DFT results

Q: What does HSE06-D3(BJ) on r2SCAN+rVV10 geometries give for a parallel bilayer of H-WTe2 on ZrS2 in AbC BcB stacking (sites lettered from the bottom, anions in capitals, strained to a common lattice) (remark: not checked against measurements; rough, as the gap is nearly or fully closed; sensitive to the layer spacing, which this method didn't relax)?
A: The energy relative to AbC AbA stacking is 24.56 meV per unit cell.